Within r²SCAN, an O atom (bonded to 2 In, 1 Ga and 1 Zn; 3.50 Å from the defect) at interstitial H (charge -1; as a hydroxyl; nearest metals Ga at 2.5 Å, Ga at 2.6 Å, In at 2.7 Å, In at 2.7 Å and In at 2.8 Å) in amorphous In-Ga-Zn-O (In:Ga:Zn = 2:1:1) (remark: not checked against measurements; a learned potential made the glass; metals trap two of the electrons, and in HSE06 such forms are almost never as stable as charge +1; includes a lasting rearrangement of the glass; without the cell's charged background, about 0.2 eV higher per unit of positive charge; with the core hole its sign may differ) is found to have an initial-state O 1s binding-energy shift (relative to its element's mean in the defect-free film) of 0.23 eV and an initial-state O 1s binding-energy shift (relative to the same atom without the defect) of -0.01 eV.

The reaction [C4H9S]* + Hf(MeCp)2Me(OMe) → Me* + [C4H9S]Hf(MeCp)2(OMe) (Hf(MeCp)2Me(OMe) = methoxo(methyl)bis(methylcyclopentadienyl)hafnium) at a full inhibitor layer of butanethiol (bound by BuSH → C4H9S* + ½ H2; 5.7 per nm²), less one molecule per cell, on clean Ru(0001) (1.57 nm² of surface per supercell) was studied in r2SCAN+rVV10 (remark: not checked against measurements; from a constrained structure, not a true saddle), where its transition-state energy (relative to the separated reactants) equals 3.12 eV and its activation barrier (from the adsorbed state) equals 3.89 eV.

EtCOOH adsorbed on amorphous SiO2 with 2.1 OSiMe3 and 2.1 OH per nm² (non-dissociative adsorption, θ = 0.69 nm⁻²) was studied in rev-vdW-DF2//r2SCAN+rVV10 (remark: not checked against measurements; distant slab atoms move, so it may depend on the cell's size; one small patch, and a learned potential made the glass; the surface is metastable, as it has a lower form; at best metastable, as a reacted form is lower in r2SCAN+rVV10), where its adsorption energy (negative if bound) equals -0.71 eV.

Cl in place of one Nb atom 3.3 Å below the Si-terminated NbSi2(10-12) surface (Cl relaxes off the site) was studied in BEEF-vdW on rescaled rev-vdW-DF2 geometries (remark: the same calculation in rev-vdW-DF2 missed its lab check on pure metals; a host atom moved far off its site; metastable, as a structure with a displaced host atom lies lower), where its substitution energy (Cl taken from gaseous HCl minus ½ H2, Nb returned to solid Nb) equals 5.52 eV and its segregation energy (from the like site 4.1 Å deep, negative if this site is favored) equals -0.45 eV.

γ-ZrH [P42/mmc] (r2SCAN structure) was studied in r²SCAN, where its ballistic conductance per area (across the (001) plane) equals 0.718 ×10¹⁵ S/m², its ballistic conductance per area (across the (100) plane) equals 0.401 ×10¹⁵ S/m², its ballistic conductance per area (across the (110) plane) equals 0.403 ×10¹⁵ S/m², its ballistic conductance per area (across the (101) plane) equals 0.543 ×10¹⁵ S/m² and its ballistic conductance per area (across the (111) plane) equals 0.499 ×10¹⁵ S/m².

Be-doped rock-salt MgO (1 Be replacing Mg in 16 formula units) (epitaxial (001) film at +2% misfit strain, monoclinic Cm) was studied in DD-PBE0 on r2SCAN+rVV10 geometries (remark: not checked against measurements), where its computed band gap equals 7.60 eV.

Within r2SCAN + harmonic transition-state theory, a near-interface Si dangling bond with three O back-bonds at SiO2/Si-strained Si0.5Ge0.5(001) (3.6 Å into the amorphous SiO2 from interface 2, total charge 0, reaction: Si• + HCl → Si-Cl + H) (remark: one path at one site in one model; an end point may not be fully relaxed; only H's modes are counted, with one too many at the saddle; no tunnelling; not checked against measurements) is found to have a kinetic isotope effect on the forward rate, hydrogen over deuterium (at 125 °C) of 2.2, a kinetic isotope effect on the forward rate, hydrogen over deuterium (at 400 °C) of 1.5, a kinetic isotope effect on the reverse rate, hydrogen over deuterium (at 125 °C) of 0.7 and a kinetic isotope effect on the reverse rate, hydrogen over deuterium (at 400 °C) of 0.9.

Within r2SCAN+rVV10, the band of the Ge-H stretch of GeH bonded to three Ge (2 modes per cell) at the reacting site after the step Ge-H* + MoO2Cl2 → Ge-MoO2Cl* + HCl on Ge(100)-(2×1), with one H on each dimer atom (1.3 nm² cell) (remark: the product may have lower forms) is found to have a mean length of the stretching bonds of 1.537 Å and a Cartesian force constant between the bond's two atoms (along the bond) of 15.4 eV/Å².

a slab model of the orthorhombic Pca21 HfO2 (101) surface (free-standing, 8 cation layers) (polar axis along c, under -3% biaxial strain, 1 OH⁻ adsorbed on the positive surface and 1 H⁺ on the negative surface per 34 Å² cell) was studied in r2SCAN+rVV10 (remark: not checked against measurements), where its effective coordination number in cation layer 1 (counted from the polarization's positive face) equals 5.2, its effective coordination number in cation layer 2 (counted from the polarization's positive face) equals 6.8, its effective coordination number in cation layer 3 (counted from the polarization's positive face) equals 6.8, its effective coordination number in cation layer 4 (counted from the polarization's positive face) equals 6.7, its effective coordination number in cation layer 5 (counted from the polarization's positive face) equals 6.7 and its effective coordination number in cation layer 6 (counted from the polarization's positive face) equals 6.8.

The reaction O-H* + Hf(NMe2)4 → O-Hf(NMe2)3* + HNMe2 (Hf(NMe2)4 = tetrakis(dimethylamido)hafnium) at a full inhibitor layer of acetylacetone (enol) (bound by Hacac + OH* → C5H7O2* + H2O; 2.8 per nm²) on wurtzite CoO(0001) with 5.7 bridging OH per nm² (a model of cobalt's native oxide) (1.40 nm² cell, gas at 10 Pa) was studied in transition-state theory on rev-vdW-DF2//r2SCAN+rVV10 (remark: not checked against measurements; from a constrained structure, not a true saddle; the true top may be higher; this method nearly closes the oxide's gap; with estimated vibrations), where its log10 of the net rate per site in s⁻¹, ignoring competing reactions (150 °C) equals -17.6, its log10 of the net rate per site in s⁻¹, ignoring competing reactions (250 °C) equals -15.3 and its log10 of the net rate per site in s⁻¹, ignoring competing reactions (350 °C) equals -13.7.

Within GGA-PBEsol, Cu-site Nb impurity at the edge dislocation (b = 1/2⟨110⟩) in copper (Cu) [Fm-3m, cubic] (b = 1/2⟨110⟩, ξ ∥ ⟨112⟩, (111) glide plane, defect repeated periodically every 8.7 Å along the line) (remark: the same calculation in r2SCAN missed its lab check) is found to have a binding energy to the dislocation (positive if they attract) of 0.34 eV.

Within PBEsol ΔSCF on r2SCAN+rVV10 geometries, a surface Zn atom (bonded to 3 O, and to O of the adsorbate; 1.0 Å below the adsorbate-free surface's top heavy atom) beside reacted CO2 (turned into CHO3 (with OH from the slab, on In and Zn)) on amorphous InGaZnO4 bearing 6.9 OH groups per square nanometer (adsorbate coverage of 0.86 per nm²) (remark: its lab check passed, but had no case like this; one small patch, and a learned potential made the glass; the surface is metastable, as it has a lower form; its calibration, in a metal, may not carry over; other products may be lower) is found to have a core-level Zn 2p3/2 binding energy (from the vacuum level of the adsorbate-free surface, calibrated to one measured line) of 1026.61 eV.